Calculated properties

With PET-OMat-S (machine-learned potential), we obtain for Fe₅Co (No. 65) (lattice parameters set to Fe₅Ir values) (remark: without LO-TO splitting) a highest optical phonon frequency at Γ of 257 1/cm.